| crystal | case | method | remark | 0 K thermochemical threshold energy [eV] |
|---|---|---|---|---|
| gas-phase reaction SnF(hmds) + e⁻ → SnF⁻ + hmds | hmds: bis(trimethylsilyl)amido | B2GP-PLYP-D3(BJ)//ωB97X-D3(BJ) | not checked against measurements | 2.72 |
| the gas-phase ion-pair formation e⁻ + Mg(NMe2)(OH) → Mg(OH)⁻ + NMe2⁺ (rearranged) + e⁻ | - | CCSD(T)//ωB97X-D3(BJ) | not checked against measurements | 7.51 |
| gas-phase DEA reaction ReO2Cl3 + e⁻ → ReO2Cl2 + Cl⁻ | - | CCSD(T)//ωB97X-D3(BJ) | not checked against measurements; some of this molecule's thresholds have a large triples correction | -1.54 |
| the gas-phase dissociative ionization e⁻ + W(CO)5(SMe2) → W(CO)5 + Me2S⁺ + 2 e⁻ | - | PBE0-D3(BJ)//ωB97X-D3(BJ) | not checked against measurements | 10.10 |
| gas-phase dissociative ionization e⁻ + SnCl2(PMe3) → SnCl(PMe3)⁺ + Cl + 2 e⁻ | - | CCSD(T)//ωB97X-D3(BJ) | not checked against measurements | 9.94 |
| gas-phase dissociative electron attachment e⁻ + CrCp(OH) → CrCp + OH⁻ | - | r2SCAN-D4//ωB97X-D3(BJ) | not checked against measurements | 2.88 |
| gas-phase dissociative electron attachment e⁻ + BMe3(NHMe2) → BMe2(NHMe2) + CH3⁻ | - | PBE0-D3(BJ)//ωB97X-D3(BJ) | not checked against measurements | 3.99 |
| gas-phase electron-impact dissociative ionization SeCl(NiPr2) + e⁻ → NiPr2⁺ (rearranged) + SeCl + 2e⁻ | - | ωB97M-V//ωB97X-D3(BJ) | not checked against measurements | 6.88 |
| gas-phase dissociative ionization e⁻ + MgCl(NMe2) → MgCl + NMe2⁺ (rearranged) + 2 e⁻ | - | ωB97M-V//ωB97X-D3(BJ) | not checked against measurements | 8.63 |
| gas-phase ion-pair formation e⁻ + YH(OiPr)2 → YH(OiPr)⁺ + OiPr⁻ + e⁻ | - | B2GP-PLYP-D3(BJ)//ωB97X-D3(BJ) | not checked against measurements | 8.90 |
| the gas-phase dissociative ionization e⁻ + Ge(OEt)2 → Ge(OEt)⁺ + OEt + 2 e⁻ | - | CCSD(T)//ωB97X-D3(BJ) | not checked against measurements; a structure keeps a stray imaginary mode | 10.41 |
| gas-phase electron-impact dissociative ionization SbH2(NiPr2) + e⁻ → NiPr2⁺ (rearranged) + SbH2 + 2e⁻ | - | r2SCAN-D4//ωB97X-D3(BJ) | not checked against measurements | 6.45 |
| gas-phase dissociative ionization e⁻ + SeMe(OSiMe3) → SeMe + OSiMe3⁺ (rearranged) + 2 e⁻ | - | B2GP-PLYP-D3(BJ)//ωB97X-D3(BJ) | not checked against measurements | 8.73 |
| gas-phase dissociative electron attachment e⁻ + Sc(OH)(OEt)2 → Sc(OH)(OEt)⁻ + OEt | - | PBE0-D3(BJ)//ωB97X-D3(BJ) | not checked against measurements; a structure keeps a stray imaginary mode | 4.10 |
| gas-phase ion-pair formation e⁻ + Hf(GeH3)(NMe2)3 → Hf(NMe2)3⁺ + GeH3⁻ + e⁻ | - | r2SCAN-D4//ωB97X-D3(BJ) | not checked against measurements | 6.70 |
| dissociative ionization of gaseous ZrCl4(AsH3) to ZrCl4⁺ + AsH3 + 2e⁻ by electron impact | - | CCSD(T)//ωB97X-D3(BJ) | not checked against measurements | 11.67 |
| gas-phase dissociative ionization e⁻ + YPhCl2 → YPhCl⁺ + Cl + 2 e⁻ | - | B2GP-PLYP-D3(BJ)//ωB97X-D3(BJ) | not checked against measurements | 11.17 |
| gas-phase dissociative ionization e⁻ + Hf(OMe)4(NMe3) → Hf(OMe)4 + NMe3⁺ + 2 e⁻ | - | PBE0-D3(BJ)//ωB97X-D3(BJ) | not checked against measurements | 8.26 |
| THF-loss channel leading to YCl3⁻ in gas-phase DEA to YCl3·THF | thf: tetrahydrofuran | ωB97M-V//ωB97X-D3(BJ) | not checked against measurements | 0.15 |
| the gas-phase dissociative ionization e⁻ + AsMe2(tBu) → AsMe(tBu) + CH3⁺ + 2 e⁻ | - | B2GP-PLYP-D3(BJ)//ωB97X-D3(BJ) | not checked against measurements | 12.46 |
| gas-phase dissociative ionization e⁻ + YCl2(OiPr) → YCl2 + OiPr⁺ (rearranged) + 2 e⁻ | - | CCSD(T)//ωB97X-D3(BJ) | not checked against measurements | 10.92 |
| the gas-phase dissociative electron attachment e⁻ + BCl2(hmds) → BCl(hmds)⁻ (rearranged) + Cl | hmds: bis(trimethylsilyl)amido | r2SCAN-D4//ωB97X-D3(BJ) | not checked against measurements | 2.69 |
| gas-phase dissociative electron attachment e⁻ + SeMe(NiPr2) → Se(NiPr2) + CH3⁻ | - | r2SCAN-D4//ωB97X-D3(BJ) | not checked against measurements | 1.99 |
| gas-phase dissociative ionization e⁻ + ScPhCl2 → ScPhCl⁺ + Cl + 2 e⁻ | - | CCSD(T)//ωB97X-D3(BJ) | not checked against measurements | 11.48 |